First-principles data

gaseous TeMe(NHtBu)⁻, doublet, anion of: (tert-butylamido)(methyl)tellurium
functional: ωB97X-D3(BJ)
Te-C distance (center to ligand): 2.142 Å
Te-N distance: 2.667 Å
C-Te-N angle: 79 degrees